crystal & space group & case & theory & remark & result \\
\hline
cesium palladium hydride (Cs₃PdH₅) & P4/mbm & neutral missing Cs atom (10-fold site), 36-atom host supercell & DFT-PBEsol & - & largest single-site spin moment (m_max) 0.227 μB \\
Nb-Mo compound Nb₅Mo₃ & P4/mmm & (110) surface, 11.3 Å thick film & DFT-PBEsol & - & mean density of states in a window of roughly ±0.2 eV centred on EF 0.961 states/eV per atom \\
Al₅GaSi₆P₆ & Cm & - & PET-OMat-S (machine-learned potential) & - & incompressibility 82 GPa \\
Fe-Pt-Ni compound Fe₂Pt₃Ni₃ & I4₁22 & neutral missing Fe atom, 32-atom host supercell & hybrid DFT (HSE06) & - & mean density of states in a window of roughly ±0.4 eV centred on EF 0.222 states/eV per atom; spin polarization near the Fermi level -11.74 %; cell spin magnetic moment 40.58 μB; largest single-site spin moment (m_max) 3.663 μB \\
Sr₂Te₃Se & P1 & - & HSEsol & - & theoretical electronic band gap 0.0 eV \\
Mg₄STe₃ & Pmn2₁ & Sb on the S site, sublattice concentration 1/4 & r2SCAN+D3(BJ) & - & cell spin magnetic moment 1 μB; largest single-site spin moment (m_max) 0.278 μB \\
lanthanum palladium germanide (La₃Pd₄Ge₄) & C2/m & Si on the Ge site (5-fold site), sublattice concentration 1/12 & PET-OMat-S (machine-learned potential) & - & substitutional energy -0.2 eV \\
Co-Ni compound Co₃Ni & Pm3̄m & (111) surface, 6.0 Å thick film & DFT-PBEsol & - & average nearest-neighbor distance ⟨dNN⟩ 2.419 angstrom; extent of the slab's atomic coordinates along the surface normal 3.960 angstrom; shortest interatomic distance 2.416 angstrom \\
yttrium scandium sulfide (YSc₅S₆) & C2/m & - & DFT (LDA) & doubtful: it includes the strain energy of another functional's geometry & E_form -2.2 eV per atom \\
Nb-Cu compound NbCu₂ & I4/mmm & (110) surface, 9.6 Å thick film & DFT-PBEsol & - & workfunction 4.3 eV \\
tantalum molybdenum silicide (TaMo₂Si₆) & C2/m & (100) surface, 11.8 Å thick film & DFT (LDA) & - & workfunction 5.0 eV \\
ZnGa₂SiAs₄ & I4̄2m & - & rVV10 & - & incompressibility 62 GPa \\
Au4Si & I-42m & (110) surface, 8.0 Å film & HSEsol & doubtful & workfunction 4.5 eV \\
Ni3RhAl8 & Pm-3m & - & DFT (r2SCAN) & - & mean density of states in a window of roughly ±0.4 eV centred on EF 0.435 states/eV per atom; energy of mixing ΔE_mix (reference states: RhAl₂ and NiAl₂, both in space group Fm3̄m) 5.423 meV per atom \\
LaCoPoO6 & P312 & (11-20) surface, 5.2 Å film & optPBE-vdW & - & net magnetization 0.2 μ_B/atom \\
Ru-Rh compound Ru₅Rh₇ & P2/m & neutral missing Ru atom (next to 6 Rh and 6 Ru), 24-atom host supercell & DFT (r2SCAN) & - & mean density of states in a window of roughly ±0.4 eV centred on EF 1.125 states/eV per atom \\